HSE12s predicts that a titanium atom occupying a tungsten lattice site (Ti_W) (5-fold site) in La2W2O9 (P-1) (1 in 4) has a calculated largest energy gap near the Fermi level of 5.158 eV and a calculated highest occupied to lowest unoccupied eigenvalue gap of 5.158 eV. PBEsol+D3 predicts that Ga2AlSb3 (Cm) has a calculated largest energy gap near the Fermi level of 0.265 eV and a calculated highest occupied to lowest unoccupied eigenvalue gap of 0.265 eV. hybrid DFT (HSE06) gives a neutral O interstitial in V2OF4 (P-1) (28-atom cell) a calculated largest energy gap near the Fermi level of 1.951 eV, a calculated highest occupied to lowest unoccupied eigenvalue gap of 1.951 eV, a total spin magnetic moment of the cell of 14 μ_B and a maximum local spin moment of 1.654 μ_B. hybrid DFT (HSE06) predicts that a lithium atom occupying a cadmium lattice site (Li_Cd) (3-fold site) in Cd2InSbO6 (R3) (1 in 6) has a calculated largest energy gap near the Fermi level of 2.397 eV, a calculated highest occupied to lowest unoccupied eigenvalue gap of 0.000 eV, a total spin magnetic moment of the cell of 1 μ_B and a maximum local spin moment of 0.172 μ_B.